tetragonal Si$_{7}$C (P$\bar{4}$m2, tetragonal) (-2.4% biaxial strain in the (110) plane, other dimensions held) was studied in LAK, where its energy relative to the unstrained cell equals 17.84 meV/atom and its mean in-plane stress, positive in tension equals -7.022 GPa.
Within MACE-MPA-0 (machine-learned potential), trigonal Li$_{3}$LuSc$_{2}$Te$_{6}$ (P$\bar{3}$1m, trigonal) is found to have a bulk modulus of 35 GPa.